Mo2VSe2S4 (space group P3m1, #156) was studied in HSE, where its high-frequency dielectric constant equals 12.4, its refraction index equals 3.53, its birefringence magnitude equals 1.732, its below-bandgap Fresnel reflectance equals 0.312 and its optical polarizability equals 32.9 Å³ per formula unit.